With r2SCAN+rVV10, we obtain for trigonal Br6 Na1 Rb1 Te1 (P312) a hole effective mass in the ab plane of 24 m_0 and an effective mass of holes in the c direction of 6.8 m_0.